DFT results

Formula  System  Functional  Remark  Result
amorphous phase of In-Ga-Zn-O with 2:1:3 cation stoichiometry  Ga atom (bonded to 5 O; 3.15 Å from the defect) at an O vacancy with two H 3.6 and 3.9 Å away (charge +2; as one H on metal and a hydroxyl; the missing O was bonded to 1 In and 3 Zn; the metals nearest to the vacant site are Zn at 1.7 Å, Zn at 2.2 Å, Zn at 2.2 Å, In at 2.5 Å and Zn at 3.0 Å)  HSE06 on r²SCAN geometries  such values missed their lab check; a learned potential made the glass  ⁷¹Ga QCC (C_Q) 7.8 MHz
amorphous InGaO_x (In/Ga = 1/1)  O atom (bonded to 1 In and 2 Ga; 3.63 Å from the defect) at interstitial H (charge +1; as a hydroxyl; nearest metals Ga at 2.4 Å, Ga at 2.7 Å, In at 2.8 Å, In at 2.8 Å and In at 2.8 Å)  HSE06 on r²SCAN geometries  such values missed their lab check; a learned potential made the glass  ¹⁷O QCC (C_Q) 4.18 MHz
gas-phase protolysis SiH(N(CH3)2)3 + HCl → SiHCl(N(CH3)2)2 + HN(CH3)2  -  r²SCAN-D4//ωB97X-D3(BJ)  -  heat of reaction ΔH at 298 K -44.7 kJ/mol
Ta diffusion along the coincidence interface of Ru(0001) with Si-terminated 3C-SiC(111)  4:3 surface unit cells, twist angle 30°, in-plane strain in SiC of 1.4% and 1.4%  PBEsol  the same calculation in r2SCAN missed its lab check; an idealized interface  segregation energy from the energetically most favorable site in bulk ruthenium (negative if exothermic) -0.95 eV